Computed values

With HISS, we obtain for the Ge–vacancy complex (Ge_Al–V_N) in wurtzite AlN in P63mc, No. 186 (μ_tot(q = 0) = 0 μB, μ_tot(q = -1) = 1 μB, q = 0 in a metastable atomic configuration) (remark: one charge is never the lowest (negative U); such values missed their lab check) a relaxation energy (charge 0, from the geometry of charge -1) of 0.85 eV, a Huang Rhys factor (charge 0, from the geometry of charge -1) of 16, an effective phonon energy (charge 0, along the 0/-1 configuration coordinate) of 47 meV, a relaxation energy (charge -1, from the geometry of charge 0) of 0.84 eV, a Huang Rhys factor (charge -1, from the geometry of charge 0) of 15 and an effective phonon energy (charge -1, along the 0/-1 configuration coordinate) of 48 meV.
Calculations on polar o-ZrO2 co-doped on the cation sublattice with Sr (3.12%) and Mo (3.12%) (zero stress, single Zr30SrMoO64 SQS cell, homogeneous polarization switching with polar and spacer layers interchanged) with DFT (r2SCAN) (remark: the same calculation in r2SCAN+rVV10 missed its lab check; real films switch at far lower fields) yield an intrinsic coercive field from the path's steepest slope (forward) of 6.4 MV/cm and an intrinsic coercive field from the path's steepest slope (backward) of 6.1 MV/cm.
Calculations on an O atom (bonded to 1 H at 0.96 Å, 1 Si at 1.71 Å and 1 Al at 1.83 Å; bonded to the added H; 0.4 Å into the amorphous Al2O3 from the interface) at an O vacancy with added 2 H (charge +2; 0.4 Å into the amorphous Al2O3 from the interface) in a stack of all-amorphous Al2O3-on-SiO2 stack with r²SCAN ΔSCF on HSE06 geometries (remark: atoms' shifts narrowly missed their lab check; one small model of the interface; includes a wider rearrangement of the stack) yield a core-level O 1s binding-energy shift (relative to the same atom without the defect) of 2.83 eV.
Calculations on a Si₂Ge≡Si• centre near the interface of SiO2 on Si0.5Ge0.5(001) pseudomorphically strained to Si (0.8 Å into the Si0.5Ge0.5 from interface 2, total charge 0, reaction: Si-H + H′2 → Si-H′ + HH′) with RPBE (remark: one path at one site in one model; the same calculation in HSE06 missed its lab check) yield an energy of the initial state relative to the neutral passivated site alone and H2 in the gas of 0.57 eV, an energy of the transition state relative to the neutral passivated site alone and H2 in the gas of 2.82 eV and an energy of the final state relative to the neutral passivated site alone and H2 in the gas of 0.95 eV.
Calculations on CHCHCHCHCCHCH adsorbed on Rh(100) with optB88-vdW//rev-vdW-DF2 (remark: the same calculation in rev-vdW-DF2 missed its lab check) yield a formation energy (against CH4(g) and H2(g)) of 5.50 eV.
Calculations on an O atom (bonded to 1 In, 2 Ga and 1 Zn at 1.93 to 2.16 Å) in amorphous In-Ga-Zn-O (In:Ga:Zn = 1:3:2) (quenched structure 6, no defects) with DFT (r2SCAN) (remark: such values missed their lab check; a learned potential made the glass) yield a quadrupole coupling C_Q of ¹⁷O of -2.49 MHz and a field-gradient asymmetry η of 0.75.
Calculations on InGaZnO4 in the R3m structure with 11.1% Se occupancy of the Ga positions (dopant density 1.4×10²¹ cm⁻³) (non-SOC calculation, crystal with distinct Ga and Zn layers, ordered array of charge-neutral dopants, local symmetry Cs, undoped lattice constants from r2SCAN) with HSE06 on r²SCAN geometries (remark: not checked against measurements; another form is close in energy, and other methods may prefer it; other states lie between the host-like edges) yield a calculated change in the band gap on doping (between the host-like band edges) of 0.358 eV and a calculated gap between the doped cell's filled and empty bands (at the sampled k-points) of 1.990 eV.
With r²SCAN+rVV10//rev-vdW-DF2, we obtain for the reaction HfH(cyclo[CCHCHCHCH])Cl* → HfHCl* + cyclo[CCHCHCHCH]* on Hf/N-terminated HfN(100) (remark: the same calculation in rev-vdW-DF2 missed its lab check; DFT didn't follow the whole path) an activation barrier from the adsorbed reactant of 2.07 eV.
With r²SCAN-D4//ωB97X-D3(BJ), we obtain for NiPr2⁻ formation from ScCl2(NiPr2) by gas-phase DEA with loss of neutral ScCl2 (remark: not checked against measurements) a thermochemical threshold energy at 0 K of 3.26 eV.
Calculations on the N–Sn complex (N_O–Sn_In) in InGaZnO4 in P2/m, No. 10 (ordered cation arrangement, In site coordinated by 6 O (mean bond 2.19 Å), O site coordinated by 1 Ga + 3 In (mean bond 2.15 Å), magnetization 1 μB in the +1 charge state and 0 μB in the 0 charge state) with HSE06 + one-dimensional multiphonon theory (remark: the pair isn't bound at some charges; other routes probably dominate; such values missed their lab check badly, and real capture can be far faster) yield a direct multiphonon capture cross-section at 300 K (electron capture at charge +1) of 7.6e-20 cm², a direct multiphonon capture cross-section at 150 K (electron capture at charge +1) of 2.6e-20 cm², a direct multiphonon capture cross-section at 450 K (electron capture at charge +1) of 1.8e-19 cm², a direct multiphonon capture coefficient at 300 K (electron capture at charge +1) of 1.8e-12 cm³/s and an activation energy of the capture cross-section near 300 K (electron capture at charge +1) of 0.05 eV.
With r²SCAN ΔSCF on r²SCAN+rVV10 geometries, we obtain for a surface Ti atom (bonded to 5 N, and to Ga of the adsorbate; level with the adsorbate-free surface's top heavy atom) beside the adsorbed product of the step GaMe3 → GaMe2* + Me* on TiN(100) (clean surface) (surface coverage 0.86 nm⁻²) (remark: its lab check passed, but had no case like this; the program warned about the relaxation's electronic state; the product may have lower forms) a core-level Ti 2p3/2 binding-energy shift (relative to the substrate's own line) of 0.03 eV, an initial-state part of the Ti 2p3/2 shift (relative to the substrate's own line) of -0.07 eV and a final-state (screening) part of the Ti 2p3/2 shift (relative to the substrate's own line) of 0.10 eV.
With HSE06 ΔSCF on r²SCAN+rVV10 geometries, we obtain for a Sb atom (in C2H6NSb; bonded to N, and to 2 O of the surface) of the adsorbed product of the step O-H* + O-Sb(NMe2)2* → (O)2Sb(NMe2)* + HNMe2 (earlier: Sb(NMe2)3 binds at O-H and loses NMe2 as HNMe2) on amorphous SiO2 with 4.1 OH per nm² (coverage 0.69 per nm²) (remark: not checked against measurements; one small patch, and a learned potential made the glass; the surface is metastable, as it has a lower form; the product may have lower forms; less sure, as electrons probably drifted into a level that the hole pulls down) a core-level Sb 3d5/2 binding-energy shift (relative to Sb bonded to 3 N in gaseous Sb(NMe2)3) of 1.31 eV.
With RPBE on rescaled r²SCAN geometries, we obtain for an isolated [100] nanowire with a diameter of 0.92 nm, made of Ru2Al3 in I4/mmm, No. 139 (15 atoms/cell, cell formula Al9Ru6) (remark: this method missed its lab check on elements' work functions) a work function of 4.11 eV.
Calculations on a Si atom (in H6NSi2; bonded to 3 H and N; one of 2 alike) of reacted trisilylamine (split into H6NSi2 (on Hf) and SiH3 (on O)) on fluorinated monoclinic HfO2(001) surface with 7.6 bridging F atoms per nm² (surface coverage 0.95 nm⁻²) with HSE06 ΔSCF on r²SCAN+rVV10 geometries (remark: its lab check passed, but had no case like this; one of several forms of this termination; the surface is metastable, as it has a lower form; other products may be lower) yield a core-level Si 2p3/2 binding energy (from the vacuum level of the adsorbate-free surface, calibrated to one measured line) of 106.27 eV.
Calculations on an O atom (bonded to 3 In and 1 Zn; 3.26 Å from the defect) at interstitial H (charge +1; as a hydroxyl; nearest metals Zn at 2.2 Å, In at 2.6 Å, In at 2.7 Å, In at 2.7 Å and In at 2.9 Å) in amorphous oxide of In and Zn in the atomic ratio 1:1 with HSE06 on r²SCAN geometries (remark: such values missed their lab check; a learned potential made the glass) yield a quadrupole coupling C_Q of ¹⁷O of -2.15 MHz.
Calculations on a Zn atom (bonded to 4 O; 3.86 Å from the defect) at an O vacancy holding one H (charge +1; as H on metal; the missing O was bonded to 4 Zn; nearest metals Zn at 1.7 Å, Zn at 2.0 Å, Zn at 2.2 Å, Zn at 2.7 Å and Zn at 3.2 Å) in amorphous oxide of Ga and Zn in the atomic ratio 1:2 with LAK on r²SCAN geometries (remark: such values missed their lab check; a learned potential made the glass) yield a quadrupole coupling C_Q of ⁶⁷Zn of 32.8 MHz.
With rev-vdW-DF2//r²SCAN+rVV10, we obtain for the reaction La* + 3 F* + 3 Hdmae(g) → La vacancy + La(dmae)3(g) + 3 HF(g) (dmae = 2-dimethylaminoethoxide) at a top La atom (originally bonded to 9 F) on LaF3(0001) slab (in-plane supercell area: 1.33 nm2) (remark: r2SCAN+rVV10 missed its lab check on which materials etch) an overall reaction energy per atom removed of 5.94 eV.
With r²SCAN+rVV10 on r²SCAN geometries, we obtain for one impact of a neutral 75 eV Ar atom on Cl-terminated Si(100)-(2×1) (one Cl per dimer atom) (normal incidence, aimed 0.1 Å from the highest Si atom, on a line passing 0.75 Å from an Cl 1.9 Å above the top and 0.10 Å from an Si at the top, slab at 0 K) (remark: not checked against measurements; not converged with the k-mesh; a longer run might end differently; one trajectory, not a mean) a lasting energy change (of the relaxed slab and whatever left it, at rest, over the untouched slab and the free projectile) of 11.12 eV.
Calculations on P substituting for Si at the C-core basal-plane 90° Shockley partial in SiC in P63mc, No. 186 (4H polytype, Burgers vector 1/3⟨1-100⟩, line along ⟨11-20⟩, glide plane (0001), core structure: glide set, with the single-period reconstruction, one defect per 12.3 Å of line) with DFT (r2SCAN) yield a distance from P to its nearest atom (at the core, charge +1) of 1.75 Å, a Löwdin charge of P (at the core, charge +1) of 1.32 e, a distance of its best site from the core's centre (charge +1) of 2.3 Å and an excess Voronoi volume of its best site in the clean core (charge +1) of -5.9 %.
With DFT (r2SCAN), we obtain for Ti_Ni at the NiAl(110)//Ru(0001) CSL interface (solute coverage 1 atom per 0.93 nm², 8:15 coincidence cell, 30° rotation, Ru strained -0.2% and -2.2%) (remark: this method missed its lab check; an idealized interface, with no sites tried inside the Ru; the conductor would break within itself first) a Rice-Wang change in the work of separation per solute atom (negative if embrittling) (solute on the NiAl fracture surface) of 0.96 eV and a change in the work of separation per area (solute on the NiAl fracture surface) of 0.17 J/m².
With hybrid DFT (HSE06), we obtain for a Si vacancy near the interface of nitrided SiO2 on Si0.75Ge0.25(110) strained to Si (2.7 Å from interface 1 on the Si0.75Ge0.25 side, at a site with 2 Ge and 2 Si nearest neighbours) (remark: one site in one model; one charge is only metastable; this method missed its lab check) a transition level above valence band of Si0.75Ge0.25 (-1/-2) of 0.91 eV, a transition level below conduction band of Si0.75Ge0.25 (-1/-2) of -0.01 eV, a transition level above valence band of amorphous SiO2 (-1/-2) of 4.68 eV and a transition level below conduction band of amorphous SiO2 (-1/-2) of 2.79 eV.
Calculations on N on O's site (4.0 Å into the orthorhombic Hf0.5Zr0.5O2 from the electrode's outer plane that the polarization points towards; nearest its centre are N at 0.0 Å, Hf at 2.0 Å and Zr at 2.1 Å) in a stack of orthorhombic Hf0.5Zr0.5O2 between TiN(111) electrodes with 5.6 more O per nm² with PBEsol on r²SCAN geometries (remark: atoms' shifts narrowly missed their lab check; one small model of the interface; the oxide has a head-to-head domain wall) yield an initial-state O 1s binding-energy shift caused by the defect (one atom 2.6 Å from the defect's centre, the lower in value of 2 sorts there) of -0.11 eV, an initial-state O 1s binding-energy shift caused by the defect (one atom 2.6 Å from the defect's centre, the higher in value of 2 sorts there) of 0.00 eV, an initial-state O 1s binding-energy shift caused by the defect (one atom 2.7 Å from the defect's centre) of -0.04 eV, an initial-state O 1s binding-energy shift caused by the defect (one atom 2.8 Å from the defect's centre) of -0.01 eV, an initial-state O 1s binding-energy shift caused by the defect (one atom 3.2 Å from the defect's centre) of -0.05 eV and an initial-state O 1s binding-energy shift caused by the defect (mean over 2 atoms 3.3 Å from the defect's centre) of -0.08 eV.
Calculations on a lone Pt atom adsorbed on Ti(0001) with both in-plane lattice constants expanded by 1.5% with DFT-PBEsol (remark: not checked against measurements) yield a hopping diffusion barrier in the easiest direction of 0.266 eV.
Calculations on Sn migration by the interstitial mechanism in α-quartz GeO2 in P3121 (path: the lowest for long-range travel along one line, charge +4) with DFT-PBEsol (remark: depends on the cell's size; a rival form or path lies close; not checked against measurements) yield a migration volume (positive if pressure raises the barrier) of 3.1 Å³, a slope of the migration barrier with tensile biaxial strain in the (001) plane of -9 meV/%, a slope of the migration barrier with tensile strain under uniaxial stress along [100] (minimum over orientations) of -31 meV/% and a slope of the migration barrier with tensile strain under uniaxial stress along [100] (maximum over orientations) of 11 meV/%.
With hybrid DFT (HSE06), we obtain for the As–vacancy complex (As_N–V_N) in wurtzite GaN in P63mc, No. 186 (M_tot = 1 μ_B at q = 0, M_tot = 0 μ_B at q = -1) a transition level above valence band (0/-1) of 2.79 eV and a transition level below conduction band (0/-1) of 0.43 eV.
With DD-PBE0 on HSE06 geometries, we obtain for the Mg–Zr complex (Mg_Al–Zr_Al) in α-Al2O3 in R-3c, No. 167 (charge +1, spin 1/2, about C1 symmetry, nucleus: Mg with 6 O at 1.89 to 2.37 Å, part of the defect, 2.37 Å from the atom with the most spin) (remark: the isotropic part lacks core polarization) an isotropic ²⁵Mg hyperfine coupling a of 2.01 MHz and an axial ²⁵Mg hyperfine coupling b (A∥ = a + 2b) of -0.42 MHz.
Calculations on Mn substituting for Al at the coincidence interface of Al3Sc(111) with N-terminated wurtzite AlN(000-1) (one solute atom per 1.16 nm², matched at 4:13 surface cells, rotated by 13.9°, AlN strained by 3.2% and 3.2%) with DFT-PBEsol (remark: not checked against measurements; an idealized interface, with no sites tried inside the AlN) yield a segregation energy from a substitutional site in bulk Al3Sc (negative if bound) (most stable site) of -0.54 eV.
With RPBE, we obtain for AuAl2 in Fm-3m (fluorite-type structure, in shear on (001) along [110], other stresses relaxed) (remark: past the first instability in r2SCAN) a true shear stress (at 14% shear strain) of 6.53 GPa, a true shear stress (at 17.5% shear strain) of 7.98 GPa, a true shear stress (at 21% shear strain) of 8.88 GPa and a true shear stress (at 24.5% shear strain) of 8.54 GPa.
Calculations on polar o-phase (Pca21) Hf0.5Zr0.5O2(001) with RuAl(110) top and bottom contacts shorted together (8 cation planes, ordered alloy, CsCl-type RuAl matched to film, abrupt, single domain, P from cubic fluorite, H added at 1/2 per outermost cation at the top interface, polarized toward the top interface) with TASK on r²SCAN+rVV10 geometries (remark: the same calculation in HSE06 missed its lab check) yield an electron barrier (interface that the polarization points away from) of 1.99 eV, an electron barrier (interface that the polarization points toward) of 2.25 eV, a hole barrier (interface that the polarization points away from) of 3.36 eV and a hole barrier (interface that the polarization points toward) of 3.09 eV.
With HSE06 on r²SCAN geometries, we obtain for an O atom (bonded to 1 In, 1 Ga and 1 Zn; 3.24 Å from the defect) at an O vacancy (charge 0; the missing O was bonded to 1 Ga and 3 Zn; nearest metals Ga at 1.6 Å, Zn at 1.7 Å, Zn at 1.9 Å, Zn at 2.4 Å and Zn at 3.4 Å) in amorphous In-Ga-Zn oxide (In:Ga:Zn = 2:1:3) (remark: such values missed their lab check; a learned potential made the glass) a quadrupole coupling C_Q of ¹⁷O of 5.97 MHz.
Calculations on (Ca, Ta):ZrO2, antipolar orthorhombic Pbca, Ca/(all cations) = 6.25%, Ta/(all cations) = 12.5% (zero external stress, random alloy modelled by one Zr26Ta4Ca2O64 SQS) with DFT-PBEsol (remark: not checked against measurements) yield a shortest edge of the pseudocubic cell of 5.018 Å, a middle edge of the pseudocubic cell of 5.073 Å and a longest edge of the pseudocubic cell of 5.244 Å.
With harmonic transition-state theory on optB88-vdW//rev-vdW-DF2, we obtain for the reaction TiCpCl3* → TiCl3* + (Cp)* on Al-terminated Al3Ti(110) precovered with 17.1 H per nm² (periodic surface cell of 1.4 square nanometres) (remark: the same calculation in rev-vdW-DF2 missed its lab check on clean surfaces' barriers; the layer rearranges into a higher form than its reference, and a lower one may exist; the search may have missed a lower arrangement of the layer; the path may rise further; any barrier to entering the layer is left out; only an estimate, as no saddle converged; may be too fast, as any rise to the separated fragments isn't counted) a log10 of the reaction probability per collision from the gas (300 °C, if the layer doesn't block it) of -6.1.